[PBE+D2] NbMo (R-3m): formation enthalpy = 0.28 eV atom⁻¹
[LDA] TaSe2 (P63/mmc) (remark: doubtful: it includes the strain energy of another functional's geometry): formation enthalpy = -0.84 eV atom⁻¹
[PET-OMat-S (machine-learned potential)] Li2Cu2SnS4 (I-42m): formation enthalpy = -0.50 eV atom⁻¹
[r2SCAN] Ge7Sn (Cm) (remark: doubtful: it includes the strain energy of another functional's geometry): formation enthalpy = 0.03 eV atom⁻¹
[r2SCAN] WGeSi (P4mm) (remark: doubtful: it includes the strain energy of another functional's geometry): formation enthalpy = -0.08 eV atom⁻¹
[PBE] Cs7CrAs4 (Pmn21): formation enthalpy = -0.30 eV atom⁻¹
[PBE+D3(BJ)] Na2La2O3Se (Imm2): formation enthalpy = -2.34 eV atom⁻¹
[r2SCAN+rVV10] guyanaite (HCrO2) (Pmn21) (remark: not the ground state; doubtful: it includes the strain energy of another functional's geometry): formation enthalpy = -1.98 eV atom⁻¹; vs observed: Cr2O3(H2O) (phase not stated): formation enthalpy -358 kcal/mol, or -1.94 eV/atom (298 K)
[PBE+D3(BJ)] AuSbPI (Pmc21): formation enthalpy = 0.06 eV atom⁻¹
[AM05] InAl4AsSb4 (R3m): formation enthalpy = -0.13 eV atom⁻¹
[r2SCAN] HgSO4 (F-43m) (remark: doubtful: it includes the strain energy of another functional's geometry): formation enthalpy = -0.95 eV atom⁻¹; vs observed: HgSO4 (Pmn21): formation enthalpy -704.17 kJ/mol (298 K)
[PBEsol] WMoPdSi3 (Amm2): formation enthalpy = -0.14 eV atom⁻¹
[LDA] γ′-GaNi3: formation enthalpy = -0.34 eV atom⁻¹
[SevenNet-l3i5+D3(BJ) (machine-learned potential)] ScLuAl2O6 (I-42m): formation enthalpy = -3.29 eV atom⁻¹
[revTPSS] Mg4SSe3 (R3m): formation enthalpy = -1.35 eV atom⁻¹
[PBE+D4] GaIn2SbAs2 (I-4m2): formation enthalpy = -0.13 eV atom⁻¹